CoGeS [P21/c], electrons by HSE06 with spin–orbit coupling → 900 K Seebeck coefficient when doped to 1e+18 carriers per cubic centimeter 130 μV/K, 900 K Seebeck coefficient when doped to 1e+19 carriers per cubic centimeter 87 μV/K, 900 K Seebeck coefficient when doped to 1e+20 carriers per cubic centimeter -237 μV/K, 900 K Seebeck coefficient when doped to 1e+21 carriers per cubic centimeter -193 μV/K
rhombohedral HfIn3Y3Se8 [R-3m], holes by HSE06 with spin–orbit coupling → 900 K Seebeck coefficient when doped to 1e+18 carriers per cubic centimeter 287 μV/K, 900 K Seebeck coefficient when doped to 1e+19 carriers per cubic centimeter 272 μV/K, 900 K Seebeck coefficient when doped to 1e+20 carriers per cubic centimeter 112 μV/K
orthorhombic TaLaO4 [Pbca], holes by HSE06 with spin–orbit coupling → 900 K Seebeck coefficient when doped to 1e+18 carriers per cubic centimeter 789 μV/K, 900 K Seebeck coefficient when doped to 1e+19 carriers per cubic centimeter 591 μV/K, 900 K Seebeck coefficient when doped to 1e+20 carriers per cubic centimeter 394 μV/K, 900 K Seebeck coefficient when doped to 1e+21 carriers per cubic centimeter 206 μV/K
SrCaZr2O6 [Cmmm], holes by r²SCAN with spin–orbit coupling → 900 K Seebeck coefficient when doped to 1e+18 carriers per cubic centimeter 857 μV/K, 900 K Seebeck coefficient when doped to 1e+19 carriers per cubic centimeter 658 μV/K, 900 K Seebeck coefficient when doped to 1e+20 carriers per cubic centimeter 461 μV/K, 900 K Seebeck coefficient when doped to 1e+21 carriers per cubic centimeter 271 μV/K
BaTa2O6 [Pmma], electrons by HSE06 with spin–orbit coupling → 900 K Seebeck coefficient when doped to 1e+18 carriers per cubic centimeter -662 μV/K, 900 K Seebeck coefficient when doped to 1e+19 carriers per cubic centimeter -464 μV/K, 900 K Seebeck coefficient when doped to 1e+20 carriers per cubic centimeter -268 μV/K, 900 K Seebeck coefficient when doped to 1e+21 carriers per cubic centimeter -94 μV/K
trigonal SnHgS [P3m1], electrons by r²SCAN with spin–orbit coupling (remark: The undoped crystal's own electrons and holes change the coefficient by 10 μV/K or more up to 10¹⁹ per cm³ at 600 K and up to 10¹⁹ at 900 K, and the second set's often at heavier doping and lower temperature too. Those values hang on the gap, and on giving electrons and holes the same relaxation time. r2SCAN usually makes a gap too narrow. HSE06 gives these bands a gap of 0.62 eV) → 900 K Seebeck coefficient when doped to 1e+18 carriers per cubic centimeter -93 μV/K, 900 K Seebeck coefficient when doped to 1e+19 carriers per cubic centimeter -220 μV/K, 900 K Seebeck coefficient when doped to 1e+20 carriers per cubic centimeter -236 μV/K, 900 K Seebeck coefficient when doped to 1e+21 carriers per cubic centimeter -100 μV/K
monoclinic La3ONSe2 [C2/m], electrons by HSE06 with spin–orbit coupling → 900 K Seebeck coefficient when doped to 1e+18 carriers per cubic centimeter -678 μV/K, 900 K Seebeck coefficient when doped to 1e+19 carriers per cubic centimeter -480 μV/K, 900 K Seebeck coefficient when doped to 1e+20 carriers per cubic centimeter -288 μV/K, 900 K Seebeck coefficient when doped to 1e+21 carriers per cubic centimeter -127 μV/K
monoclinic Mg2Si5N8 [Cc], electrons by HSE06 with spin–orbit coupling → 900 K Seebeck coefficient when doped to 1e+18 carriers per cubic centimeter -531 μV/K, 900 K Seebeck coefficient when doped to 1e+19 carriers per cubic centimeter -334 μV/K, 900 K Seebeck coefficient when doped to 1e+20 carriers per cubic centimeter -154 μV/K
monoclinic GeP, holes by HSE06 with spin–orbit coupling → 900 K Seebeck coefficient when doped to 1e+18 carriers per cubic centimeter 578 μV/K, 900 K Seebeck coefficient when doped to 1e+19 carriers per cubic centimeter 402 μV/K, 900 K Seebeck coefficient when doped to 1e+20 carriers per cubic centimeter 209 μV/K, 900 K Seebeck coefficient when doped to 1e+21 carriers per cubic centimeter 54 μV/K
paradamite (Zn2AsO5H), electrons by HSE06 with spin–orbit coupling → 900 K Seebeck coefficient when doped to 1e+18 carriers per cubic centimeter -509 μV/K, 900 K Seebeck coefficient when doped to 1e+19 carriers per cubic centimeter -313 μV/K, 900 K Seebeck coefficient when doped to 1e+20 carriers per cubic centimeter -136 μV/K
monoclinic PdGeSeS2 [C2/m], electrons by r²SCAN with spin–orbit coupling → 900 K Seebeck coefficient when doped to 1e+18 carriers per cubic centimeter -670 μV/K, 900 K Seebeck coefficient when doped to 1e+19 carriers per cubic centimeter -477 μV/K, 900 K Seebeck coefficient when doped to 1e+20 carriers per cubic centimeter -287 μV/K, 900 K Seebeck coefficient when doped to 1e+21 carriers per cubic centimeter -134 μV/K
(NH4)2NaAlF6 [Fm-3m], electrons by r²SCAN with spin–orbit coupling → 900 K Seebeck coefficient when doped to 1e+18 carriers per cubic centimeter -556 μV/K, 900 K Seebeck coefficient when doped to 1e+19 carriers per cubic centimeter -359 μV/K, 900 K Seebeck coefficient when doped to 1e+20 carriers per cubic centimeter -174 μV/K